We ran PBEsol on monoclinic Cs₂CdZn₂O₄ in #12 and found that its volume is 17.1 Å³/atom.

We ran HSE06 on cubic NbAgCu₄ in #216 and found that its lowest optical phonon at the zone centre (negative if imaginary) is 92.71 cm⁻¹.